First-principles data

Calculations on the (110) surface of rock-salt SrO (space group Fm-3m) (3.6 Å film) with DFT-PBEsol yield a VBM depth below vacuum of 3.25 eV. Calculations on the (010) surface of In2AlP2Sb (space group Imm2) (8.6 Å film) with DFT-HSE06 yield a VBM depth below vacuum of 5.01 eV. Calculations on the (110) surface of zinc-blende BP (space group F-43m) (4.8 Å film) with DFT-HSE06 (remark: doubtful: the step to a band edge, which was taken from another method's bands, may not hold here) yield a VBM depth below vacuum of 6.14 eV. With DFT-PBE, we obtain for the rhombohedral SnPbS₂ (10-10) surface (space group R-3m) (7.1 Å film) a VBM depth below vacuum of 4.78 eV.